DFT results

According to r2SCAN molecular dynamics, one impact of a neutral 25 eV Xe atom on bare Si(100) p(2x2) slab with tilted dimers (launched straight down at a 0 K slab, toward a spot 0.1 Å from the highest Si atom, on a line 0.10 Å from a top Si and 1.82 Å from another Si 1.4 Å below the top, depths counted down from the highest host atom, negative values lying above it) (remark: the slab is thin for this impact; one trajectory, not a mean) has an instantaneous depth of the bombarding particle 59.4 fs into the trajectory of -0.97 angstrom, an instantaneous depth of the bombarding particle 75.9 fs into the trajectory of -0.35 angstrom, an instantaneous depth of the bombarding particle 153.5 fs into the trajectory of 1.61 angstrom, an instantaneous depth of the bombarding particle 278.4 fs into the trajectory of 1.74 angstrom, an instantaneous depth of the bombarding particle 422.4 fs into the trajectory of -0.76 angstrom and an instantaneous depth of the bombarding particle 509.4 fs into the trajectory of -2.65 angstrom.